DFT results

According to r²SCANh, Sc7Sb9S24 in P1 has a calculated energy gap including spin-orbit interaction of 1.97 eV, a density of 3.92 g/cm^3 and a formation energy with respect to competing phases of 55 meV per atom.
According to r²SCANh, Li5Sc4WIr4CuSn5 in I-4 has a calculated energy gap including spin-orbit interaction of 1.24 eV, a density of 9.32 g/cm^3 and a formation energy with respect to competing phases of -18 meV per atom.
At the HSE06 level, CsTl3Mn2Sn2Te8 in P222 shows a calculated energy gap including spin-orbit interaction of 1.35 eV.
At the HSE06 level, Zn4Sn2SeS3Cl8 in Pm shows a calculated energy gap including spin-orbit interaction of 2.10 eV.
According to HSE06, Rb2Tl2HgMn5Te8 in P21212 has a calculated energy gap including spin-orbit interaction of 1.63 eV.
According to derived from HSE06 and from r²SCAN's bands fitted to HSE06's (with spin-orbit coupling), KTiTaO5 in Pnma (temperature: 300, bands: hse06, carriers: holes, doping: 19) has a calculated energy gap including spin-orbit interaction of 4.77 eV.
At the HSE06 level, PbSc2Se4 in P2/m shows a calculated energy gap including spin-orbit interaction of 1.55 eV and a formation energy with respect to competing phases of 22 meV per atom.
At the r2SCAN level, Na2AuSb in Cmcm (temperature: 600, carriers: electrons, doping: 19) shows a calculated energy gap including spin-orbit interaction of 0.38 eV.
According to r²SCAN's bands with HSE06's correction to the gap (with spin-orbit coupling), LuCuZnAs2 in P3m1 (temperature: 900, carriers: electrons, doping: 19) has a calculated energy gap including spin-orbit interaction of 0.47 eV.
According to r²SCANh, Li5Sc4NbRh4CdSn5 in Cm has a calculated energy gap including spin-orbit interaction of 0.91 eV, a density of 7.03 g/cm^3 and a formation energy with respect to competing phases of 12 meV per atom.
At the PBE0 level, Ca3ZrTi2Si3O15 in C2/c shows a calculated energy gap including spin-orbit interaction of 5.79 eV, a density of 3.66 g/cm^3 and a formation energy with respect to competing phases of 9 meV per atom.
According to r²SCANh, Ga4Al5BiSb6As2 in P1 has a calculated energy gap including spin-orbit interaction of 1.31 eV and a formation energy with respect to competing phases of 36 meV per atom.
At the r²SCANh level, Li5Sc4TaIr4ZnSn5 in I-4 shows a calculated energy gap including spin-orbit interaction of 1.24 eV, a density of 9.14 g/cm^3 and a formation energy with respect to competing phases of -40 meV per atom.
At the HSE06 level, Ag3Ir5S9 in C2/m shows a calculated energy gap including spin-orbit interaction of 1.79 eV, a density of 8.13 g/cm^3 and a formation energy with respect to competing phases of 48 meV per atom.
At the HSE06 level, Rh3(AsO4)(PO4)2 in Cmcm shows a calculated energy gap including spin-orbit interaction of 2.43 eV.
According to HSE06, LiAlW4Si7N16 in R-3m has a calculated energy gap including spin-orbit interaction of 2.77 eV.